a-In–Ga–Zn–O with cation ratio In:Ga:Zn = 2:2:1, Ga atom (bonded to 4 O; 3.22 Å from the defect) at interstitial H (charge +1; as a hydroxyl; nearest metals In at 2.6 Å, In at 2.8 Å, In at 2.9 Å, In at 3.0 Å and Ga at 3.1 Å)
functional: LAK on r²SCAN geometries
remark: such values missed their lab check; a learned potential made the glass
C_Q(⁷¹Ga): -15.3 MHz

Pca2_1 ZrO₂:(Gd,Ce) with 6.25% Gd and 3.12% Ce on the cation sublattice and 1.56% charge-compensating V_O on the O sublattice, unstressed, one Zr₂₉Gd₂CeO₆₃ SQS, +P to −P along the lowest unconstrained path located, 32 f.u. switched
functional: DFT-r2SCAN
remark: not checked against measurements
polarization reversal barrier: 26.3 meV per formula unit

aqueous conversion of [Sn(OH)₄(H₂O)₂] and C₆H₈O₇ into [Sn(C₆H₆O₇)(OH)₂(H₂O)₂] with elimination of 2 H₂O, ligand, in any protonation state: citrate
functional: ωB97M-V/SMD//B3LYP-D4 with 12 explicit outer waters
remark: not checked against measurements, and ωB97M-V/SMD's mean absolute error on binding constants is 1.8 log units
common logarithm of the reaction equilibrium constant at 25 °C: 5.6
standard Gibbs energy of reaction (ΔrG°) at 25 °C: -32.2 kJ mol⁻¹

Mn_Zr defect in a free-standing 1T-ZrSe₂ monolayer
functional: DFT-HSE06
remark: such sites, shapes and spins missed their lab check
net spin magnetic moment (q = 0): 3 Bohr magnetons
distance from Mn to the nearest Se atom, charge state q = 0: 2.56 Å
atomic charge of Mn by Bader partitioning, total charge 0: 1.19 e
net spin magnetic moment (q = -1): 4 Bohr magnetons
distance from Mn to the nearest Se atom, charge state q = -1: 2.56 Å
atomic charge of Mn by Bader partitioning, total charge -1: 1.21 e

hexagonal Ru [P6₃/mmc], hop of a single Ag impurity into an adjacent Ru vacancy, d = 2.7 Å, Δ(x, y, z) = (1, 1, 0) in fractional coordinates
functional: LAK + a wind-force scattering model
remark: the same calculation in r2SCAN missed its lab check; the calculated sign isn't robust; its sign is often wrong in transition metals
electron-wind parameter K = ρZ_wind for I ∥ jump vector, counted negative when the wind drives the atom along the electron flow: 0.000 μΩ-cm

corundum (Al₂O₃), Ta at an interstitial site, using elemental reference phases for the atomic chemical potentials
functional: rev-vdW-DF2 with HSE06 band edges
remark: a lower state may be missing; the guest may have taken a host atom's site; an unsure finite-size correction; not checked against measurements
formation energy (EF = Eg/2): 8.62 eV
preferred defect charge q with the electron chemical potential at mid-gap: 4 e

oxygen interstitial defect in amorphous In-Ga-Zn oxide of metal composition In:Ga:Zn = 5:1:6, site geometry at q = 0: peroxide, O(1)–Zn 2.04 Å, O(1)–In 2.22 Å, O(2)–In 2.36, 2.44, 2.47 Å
functional: DD-PBE0
remark: a learned potential made the glass; not checked against measurements, and a related check on crystals missed; one site in one model; includes a lasting rearrangement of the glass
transition level (0/−2) below Ec: 1.09 eV
transition level (0/−2) above Ev: 1.88 eV

N-doped Si (Fd-3m, 7.7×10²⁰ cm⁻³, 1.56 at.% substitutional N), periodic doping, neutral charge state, lattice vectors held at pristine r2SCAN values, 3m symmetry at the dopant, SOC off
functional: TASK on r²SCAN geometries
remark: not checked against measurements; another form is close in energy, and other methods may prefer it; the conduction band edge is ill-defined
ΔE on doping of the lowest split CBM level (minority spin): -0.142 eV
spectral weight of the lowest level of the split conduction band edge (minority spin): 48 %
shift of the second-lowest minority-spin CBM-derived level upon doping: 0.121 eV
host CBM character of the second-lowest CBM-derived minority-spin level: 23 %
shift on doping of the third-lowest level into which the conduction band edge splits (minority spin): 0.331 eV
spectral weight of the third-lowest level into which the conduction band edge splits (minority spin): 24 %

Si–N bond cleavage in Si(OH)₃-NHSiH₃ (a silicon nitride cluster model) by HF₂⁻ with NH₄⁺ in aqueous solution, with 3 extra water molecules treated explicitly, 1 mol L⁻¹ preassembled etchant, via an associative pathway
functional: LC-ωPBE-D3(BJ)/SMD//B3LYP-D4
remark: this method missed its lab check; ωB97M-V's Si-N barriers are far below those from measured etch rates
ΔG‡ at 25 °C (maximum rise in G from the reactants or any prior minimum): 54.0 kJ mol⁻¹
decadic logarithm of the Eyring–Polanyi rate per bond in s⁻¹ at 25 °C with the pre-formed etchant complex at 1 mol dm⁻³: 3.3

wurtzite Al₀.₇₅Sc₀.₂₅N(0001) capacitor with short-circuited Ni(111) electrodes, 8 cation planes thick, ordered alloy with zigzag chains of the rarer cation, fcc Ni strained to fit the film, abrupt single-domain model, at the interface that the polarization points away from
functional: r²SCAN+rVV10
remark: not checked against measurements
areal number density of film Sc to electrode Ni contacts: 11.1 per nm²
shortest Sc(film)–Ni(electrode) distance: 2.61 Å
average contact length d_avg from scandium in the film to nickel in the electrode: 2.98 Å

bare W(110) surface, reaction Ru(tmm)(CO)3 → C7H5O3Ru* + H* (by C-H scission; Ru(tmm)(CO)3 = tricarbonyl(trimethylenemethane)ruthenium) at a full inhibitor layer of acetylacetone (enol) (bound by Hacac → C5H7O2* + ½ H2; 2.7 per nm²), surface cell area 1.48 nm²
functional: r²SCAN+rVV10
interatomic distance between the reacting carbon and hydrogen atoms at the transition state: 1.56 Å
interatomic distance between the reacting hydrogen and tungsten atoms at the transition state: 1.80 Å
interatomic distance between the reacting carbon and tungsten atoms at the transition state: 2.34 Å

rhombohedral GaInO₄Zn [R3m], Mg atom occupying an In lattice site, ordered cell, defect charge +1, defect density 1e20 cm⁻³, scattering by free carriers not included
functional: PBEsol (partly with r²SCAN force constants) + T-matrix and Boltzmann transport
remark: the same calculation in r2SCAN missed its lab check on dopants that give free carriers; the defect's scattering is probably a little low; the real, disordered material conducts heat much less well
300 K lattice thermal conductivity k⊥c: 18.5 W m-1 K-1
lattice thermal conductivity along the c axis at 300 K: 14.8 W m-1 K-1

methylated amorphous SiO₂ with 2.8 Si-CH₃/nm² and 1.4 OH/nm² (model of SiOCH), reaction RuCpEt(CO)2 → Ru(C5H5)Et(CO)* + CO (RuCpEt(CO)2 = dicarbonyl(cyclopentadienyl)(ethyl)ruthenium), at a gas pressure of 10 Pa, in a 1.45 nm² simulation cell
functional: transition-state theory on HSE06-D3(BJ)//r²SCAN+rVV10
remark: r2SCAN+rVV10 missed its lab check on sticking probabilities; one patch of a glass that a learned potential made; the slab may have a lower form; with estimated vibrations
log10 of the surface reaction rate constant relative to the adsorbed state, k in s⁻¹, T = 250 °C: -8.1

Si0.5Ge0.5(100)-(2×1), with one H on each dimer atom, etch step (*Ge)(*GeH)(*Si)Si(OH) + H2O(g) + H2O(g) → (*Ge)(*GeH)Si(OH)2 + *SiH + H2O(g) (H2O breaking the Si-Si back bond, with a second H2O as the proton's relay), at the Si that starts bonded to O at 1.66, Si at 2.36, Ge at 2.41 and Ge at 2.47 Å, whose 2.36 Å bond breaks, 1.22 nm² cell
functional: rev-vdW-DF2//r²SCAN+rVV10
remark: not checked against measurements; one random arrangement of the alloy
total adsorption energy of the two co-adsorbed reactants (negative for exothermic adsorption): -0.90 eV
net energy change from isolated reactants to isolated products: -0.42 eV
energy of the separated products relative to the separated reactants for the best site found: -0.48 eV
final-state energy relative to the separated reactants (products still adsorbed): -0.79 eV
desorption energy E_des of the volatile product: 0.37 eV

surface reaction CH₃N(CH₂)CH₂* + O* ⟶ CH₃N(CH)CH₂* + OH* on the Mo(110) slab
functional: harmonic transition-state theory on optB88-vdW//rev-vdW-DF2
remark: the same calculation in rev-vdW-DF2 missed its lab check on barriers
log10 of the forward rate constant in site⁻¹ s⁻¹ at 200 °C and unit coverages: -1.0
log10 of the forward rate constant in site⁻¹ s⁻¹ at 300 °C and unit coverages: 1.4
log10 of the forward rate constant in site⁻¹ s⁻¹ at 400 °C and unit coverages: 3.1
log10 of the reverse rate constant in s⁻¹ at 300 °C, per site at unit coverages: 7.8

gas-phase reaction NbCp(CO)4 → Nb(CO)4 + Cp
functional: CCSD(T)//PBE0-D3(BJ)
remark: not checked against measurements
enthalpy change for the reaction at 298 K: 482.2 kJ mol⁻¹